First-principles data

A pair made of Zr on the Si site and the F interstitial in α-quartz silicon dioxide (charge -1, atom: O with 1 Si at 1.58 Å and 1 Zr at 1.99 Å, 2.0 Å from the defect) was studied in r2SCAN ΔSCF (remark: such values missed their lab check), where its O 1s core-level shift (CLS) referenced to the ideal bulk crystal equals -2.63 eV, its initial-state O 1s binding-energy shift with respect to the pristine crystal equals -2.05 eV and its final-state relaxation contribution to the O 1s BE shift from the perfect-lattice value equals -0.58 eV.